Computed values

According to DSH, SrV2O6 in C2/m has a calculated energy gap of 5.2 eV. According to HSE06, HfZrO4 in I41/a has a calculated energy gap of 6.0 eV. At the PBEsol level, Lu2InSe in R-3m (remark: without LO-TO splitting) shows a top zone-centre optical mode of 204 cm⁻¹. According to PBEsol, MgZn5S6 in C2/m (remark: doubtful) has a directionally averaged hole effective mass (harmonic mean) of 0.505 m0. According to r²SCAN, Rb2SF4Br2 in I4/mmm has a ρ of 3.258 g/cm³, an average nearest-neighbour interatomic distance of 2.212 Å, an a-axis length of 7.102 Å, a lattice parameter c of 8.869 Å and a mean S-site bond distance (CN = 4) of 1.824 Å. According to PET-MAD-S 1.6+D3(BJ) (machine-learned potential), AgFrS in Cmcm has a V/N of 38 A^3/atom. According to Stillinger-Weber (force field), Zn5S3SeTe in R3m has a C44 of 27.19 GPa, a Voigt-Reuss-Hill Poisson ratio ν_VRH of 0.343, a longitudinal sound velocity vl (polycrystalline) of 5.604 km/s, a polycrystalline transverse sound velocity of 2.740 km/s and an elastic-constant Debye temperature TD of 325.4 K. At the PET-OMat-S (machine-learned potential) level, wurtzite beryllium selenide (-1.5% isotropic strain within the (11-20) plane) shows a V/N of 17 A^3/atom. At the vdW-DF3-opt2 level, magnesium dititanate (MgTi2O5) in Cmcm shows a calculated Eg^dir of 2.804 eV. When it is measured, the band gap is 3.4 eV (pseudobrookite). According to optB88-vdW, Zn2BC2 in I4/mmm has a V/N of 11 A^3/atom. At the HISS level, HfNiRhIn in F-43m (on the lattice of HfRuRhIn) shows a calculated energy gap of 0.0 eV. At the r2SCAN+SOC level, ReRh2 in Cmcm (+1% biaxial strain in the (010) plane) shows a V/N of 14 A^3/atom.